When Na2HgF6 (Pnnm) is calculated with r2SCAN, the nearest neighbours (Hg–F) is 2.08 Å and the nearest neighbours (Na–F) is 2.25 Å.

When Sr3Pt2Si4 (C2/m) is calculated with r2SCAN, the colour CIELAB (L*) is 73, the colour CIELAB (a*) is -3, the colour CIELAB (b*) is 12 and the colour CIELAB (C*) is 12.